When orthorhombic IrAlO4 (Cmmm, orthorhombic) is calculated with MACE-MPA-0 (machine-learned potential), the ΔE relative to the I41md configuration is 31.80 meV/atom.
We ran HSE06 on AuCoO2 (P63/mmc) (-1.5% uniaxial strain along [0001]) and found that its calculated VBM–CBM gap is 1.39 eV.
When monoclinic Nb2CrMn3Co6 (C2/m, monoclinic) is calculated with PET-OMat-S (machine-learned potential), the ΔHf is -0.04 eV per atom.
We ran HSE06 on rhombohedral KTlInTiCl6 (R3, rhombohedral) ((11-20)-plane biaxial strain: +2%) and found that its net spin moment is 0.10 μ_B/atom.
When rhombohedral InGa4Al2As7 (R3m, rhombohedral) (in the unit cell of InGa4Al2P7) is calculated with HSE06, the calculated min. direct gap is 1.790 eV.
We ran PBEsol on monoclinic Zn5SeTe4 (Cm, monoclinic) ([001] axis strained uniaxially by +1%) and found that its direction-averaged hole mass mh (harmonic mean) is 0.189 mₑ, its ΔE vs. the undeformed cell is 0.625 meV/atom and its tension-positive uniaxial stress is 0.824 GPa.
We ran PET-OMat-S (machine-learned potential) on tetragonal Ba2Zn7Tl (P-4m2, tetragonal) and found that its K0 is 35 GPa.
When cubic Hf6InBi (Pm-3, cubic) (in the unit cell of Ti6InBi) is calculated with HSE06, the calculated VBM–CBM gap is 0.00 eV.
We ran TPSS on monoclinic LiRuO3 (P2_1/m, monoclinic) (remark: doubtful: it includes the strain energy of another functional's geometry) and found that its ΔHf is -1.24 eV per atom.
When monoclinic GdY3Ti4O12 (Pm, monoclinic) is calculated with PBEsol (remark: not the ground state), the ΔHf is -3.31 eV per atom.
We ran PBEsol on tetragonal LiNaAl2Se4 (I-42m, tetragonal) and found that its lowest zone-centre optic mode frequency (negative when imaginary) is 68.50 cm⁻¹, its average ε∞ is 4.869 and its isotropically averaged refractive index n(λ → ∞) is 2.207.
We ran HSE12+SOC on tetragonal Ti2MnRh2AuGa2 (P-4m2, tetragonal) and found that its calculated VBM–CBM gap is 0.00 eV.